DFT results

Calculations on a neutral Mo monovacancy (V_Mo) (site 2 of 3) in Mo3NbSe6Te2 (P3m1, trigonal) (36-atom cell, from the pure elements) with HSE (remark: doubtful: it includes the strain energy of another functional's geometry) yield a formation energy of 4.67 eV. Calculations on a neutral Sb-on-In antisite in Ni6In2BiSb (P-6m2) (30-atom cell, from the pure elements) with MACE-MPA-0 (machine-learned potential) yield a formation energy of -0.39 eV. Calculations on a neutral Al-on-Ga antisite (4-fold site) in Ca2InGa3Al4 (P-4m2) (40-atom cell, from the pure elements) with GGA-PBEsol yield a formation energy of 0.21 eV. Calculations on a neutral Se monovacancy (V_Se) (site 5 of 8) in Sn4ZrS2Se8 (P1, triclinic) (30-atom cell, from the pure elements) with LDA (remark: doubtful: it includes the strain energy of another functional's geometry) yield a formation energy of 1.72 eV. With MS0, we obtain for a neutral Ir vacancy in Mg4IrRh3 (R-3m) (32-atom cell, from the pure elements) (remark: doubtful: it includes the strain energy of another functional's geometry) a formation energy of 0.69 eV. Calculations on a neutral Zn vacancy (site 3 of 4) in Cd3Zn4O7 (R3m) (42-atom cell, from the pure elements) with r²SCAN yield a formation energy of 5.73 eV. With LDA, we obtain for a neutral Sn monovacancy (V_Sn) (4-fold site) in Sn7Co3 (Im-3m, cubic) (40-atom cell, Co-rich) (remark: doubtful: it includes the strain energy of another functional's geometry) a formation energy of 1.21 eV. Calculations on a neutral Ga monovacancy (V_Ga) (site 4 of 5) in AlGa7As2Sb6 (Cm, monoclinic) (32-atom cell, from the pure elements) with r²SCAN+D4 (remark: doubtful) yield a formation energy of 2.28 eV. With r²SCAN, we obtain for a neutral S vacancy (site 3 of 3) in Pb5S3SeTe (Imm2) (30-atom cell, from the pure elements) a formation energy of 2.53 eV. Calculations on a neutral Sb monovacancy (V_Sb) (5-fold site) in hafnium diantimonide (HfSb2) (P4/nmm, tetragonal) (24-atom cell, Sb-rich) with PET-OMat-S (machine-learned potential) yield a formation energy of 2.33 eV. Calculations on a neutral Se-on-Bi antisite (site 1 of 2) in Ni3Bi2Se2 (C2/m) (28-atom cell, from the pure elements) with r²SCAN yield a formation energy of 0.16 eV. Calculations on neutral Nb on the Ta site (Nb_Ta) (site 2 of 3) in WNbTa6C8 (Immm, orthorhombic) (32-atom cell, from the pure elements) with GGA-PBEsol (remark: doubtful) yield a formation energy of 0.02 eV. With r²SCAN, we obtain for neutral Y on the In site (Y_In) in In3Pd2Y3 (P31m, trigonal) (24-atom cell, from the pure elements) a formation energy of 0.85 eV. Calculations on a neutral Ir monovacancy (V_Ir) in Al3RhIr2 (P4/mmm, tetragonal) (24-atom cell, from the pure elements) with HSE (remark: doubtful: it includes the strain energy of another functional's geometry) yield a formation energy of 2.31 eV. With TM, we obtain for a neutral Pt-on-Rh antisite in Rh2Pt (P-3m1) (27-atom cell, Pt-rich) (remark: doubtful: it includes the strain energy of another functional's geometry) a formation energy of -0.05 eV. With r²SCAN+D3(BJ), we obtain for neutral Ta on the Hf site (Ta_Hf) (site 2 of 2) in a sheet of TaHf3Se8 (36-atom cell, from the pure elements) a formation energy of 2.09 eV. With HSE, we obtain for a neutral Zn monovacancy (V_Zn) in ZnFe4Ta (F-43m, cubic) (24-atom cell, from the pure elements) (remark: doubtful: it includes the strain energy of another functional's geometry) a formation energy of 2.83 eV. Calculations on a neutral Al-on-Ga antisite (site 1 of 3) in Ga3Al3N5P (Cm) (36-atom cell, from the pure elements) with SevenNet-0 (machine-learned potential) yield a formation energy of -1.56 eV. With LDA, we obtain for neutral As on the In site (As_In) (next to 2 As and 2 P) in Ga4In2P3As3 (P1, triclinic) (24-atom cell, from the pure elements) (remark: doubtful: it includes the strain energy of another functional's geometry) a formation energy of 1.56 eV. Calculations on a neutral Cu interstitial in BaSrGa4O8 (P-31m) (42-atom cell, from the pure elements) with MACE-MPA-0 (machine-learned potential) yield a formation energy of 2.11 eV. With GGA-PBEsol, we obtain for a neutral Zr monovacancy (V_Zr) (14-fold site) in In3AgZr5 (P63/mcm, hexagonal) (36-atom cell, from the pure elements) a formation energy of 2.64 eV. With SevenNet-0 (machine-learned potential), we obtain for a neutral O interstitial (O_i) in BiY2Te (R-3m, rhombohedral) (28-atom cell, from the pure elements) a formation energy of -4.70 eV. With GGA-PBEsol, we obtain for a neutral Cs vacancy (site 1 of 2) in Cs2AcLaS4 (P2/m) (32-atom cell, from the pure elements) a formation energy of 3.58 eV. Calculations on a neutral K-on-Na antisite in KNaS (P4/nmm) (24-atom cell, from the pure elements) with AM05 (remark: doubtful: it includes the strain energy of another functional's geometry) yield a formation energy of 0.45 eV.